Formula & Space group & Case & Method & Remark & ⁹¹Zr dipolar hyperfine term T (A∥ = a_iso + 2T) [MHz] \\
\hline
monoclinic ZrO2 & P21/c & C on O's site next to Hf on Zr's site, charge +3, spin 1/2, on the O site with 3 Zr at a mean 2.09 Å, about C1 symmetry, nucleus: Zr with 6 O at 2.06 to 2.21 Å and 1 C at 2.33 Å, 2.33 Å from the atom with the most spin & PBEsol on HSE06 geometries & the isotropic part lacks core polarization & -11.3 \\
HfZrO₄ (HZO) & Pc & defect pair of a fluorine atom occupying an oxygen lattice site and a carbon atom occupying an oxygen lattice site, polar orthorhombic phase, Hf and Zr in alternate (001) planes, charge -2, spin 1/2, on the O site with 1 Hf and 2 Zr at a mean 2.11 Å and the O site with 2 Hf and 2 Zr at a mean 2.19 Å, about C1 symmetry, nucleus: Zr with 6 O at 2.11 to 2.43 Å and 1 F at 2.14 Å, with the most spin & r2SCAN on HSE06 geometries & hardly checked against measurements for such a metal; the orbital term is left out, and may be large; the isotropic part lacks core polarization; in a test radical the isotropic part was over 25% off the all-electron value & -10.2 \\